{"formula": "Al3BN4", "sg": "#215", "xc": "PBEsol+D3(BJ)", "remark": "doubtful: it includes the strain energy of another functional's geometry", "mixing enthalpy with respect to F-43m BN and F-43m AlN [meV per atom]": 214.5}